Calculated properties

[B2GP-PLYP-D3(BJ)//ωB97X-D3(BJ)] gas-phase negative ion formation via e⁻ + GeCl(NH2)2 → Ge(NH2)2 + Cl⁻ (remark: not checked against measurements): thermochemical threshold energy at 0 K = -1.52 eV
[rev-vdW-DF2] a parallel bilayer of SnSe2 on GaSe midway between AbbA BcA and AbbA CaB stacking, sites lettered from the bottom, anions in capitals, strained to a common lattice (remark: not checked against measurements; sensitive to the choice of valence shells): energy relative to AbbA BcA stacking = 17.71 meV per unit cell, interlayer spacing between the facing atomic planes = 3.247 Å
[rev-vdW-DF2] CH3N(C)CH2CNCH3* + O* → CH3N(C)CH2CNCH2* + OH* on Ni(111) (remark: not checked against measurements): reaction energy (each species adsorbed separately) = 0.65 eV
[r²SCAN with semicore states] a-InGaZnO (In:Ga:Zn = 2:1:1), O atom (bonded to 2 In and 1 Ga at 1.86 to 2.13 Å), defect-free, quenched sample 5 (remark: such values missed their lab check; a learned potential made the glass): quadrupole coupling C_Q of ¹⁷O = 5.21 MHz